* Hf2Zn2GeSi in C2/m: r2SCAN meta-GGA bulk modulus B 126 GPa
* In24GeBi22Te in P-4m2: r²SCAN+rVV10 bulk modulus B 39 GPa
* BiLa$_{3}$O$_{6}$ in R$\bar{3}$: r2SCAN meta-GGA magnetic moment per atom 0.00 Bohr magnetons per atom
* GeNi$_{8}$Si$_{12}$Zn$_{3}$ in I$\bar{4}$m2: r2SCAN meta-GGA shear elastic modulus 58 GPa, Young's modulus E 156 GPa
* calcium peroxide in I4/mcm: HSE06 hybrid DFT theoretical band gap 4.82 eV
* tungstic oxide in P2$_{1}$/c: r²SCAN+U+rVV10 bulk modulus B 53 GPa
* lanthanum disilicide in P6/mmm: r²SCAN+rVV10 shear elastic modulus 26 GPa, Young's modulus E 70 GPa
* Cu$_{2}$LiPS$_{4}$ in I$\bar{4}$2m: HSE06 hybrid DFT theoretical band gap 2.95 eV
* NiS in P42/m, slab: large: r2SCAN meta-GGA (remark: −1.30 eV on another face) S adsorption energy (r2SCAN) -0.23 eV
* (112)-oriented As$_{7}$MoRe$_{2}$ surface in I4/mmm: r2SCAN meta-GGA (remark: on (112), next to Mo) energy of dissociatively adsorbed H$_{2}$ with adjacent fragments, using the r²SCAN functional -0.36 eV
* Ni$_{16}$Si$_{7}$Y$_{6}$ in Fm$\bar{3}$m: r2SCAN meta-GGA shear elastic modulus 74 GPa, Young's modulus E 191 GPa
* lead monoxide in P$\bar{4}$3m: r2SCAN meta-GGA heat of formation -1.17 eV atom⁻¹ [observed: PbO (phase not stated): formation enthalpy = -217.32 kJ/mol (298.15 K)]
* Sr3La2Te2O12 in P21/c: HSE06 hybrid DFT theoretical smallest direct gap 5.25 eV
* BaHgSe$_{2}$ in Pnma: the study of doping limits (r²SCAN, against HSE06's band edges) p-type doping limit above the VBM 0.37 eV
* (110)-oriented AlAs$_{4}$CdGaSn surface in I$\bar{4}$: r2SCAN meta-GGA (remark: may be polar) γ$_{surf}$ 0.69 J/m2
* BiPd$_{5}$ in P$\bar{3}$m1: r2SCAN meta-GGA volume 16.4 Å^3/atom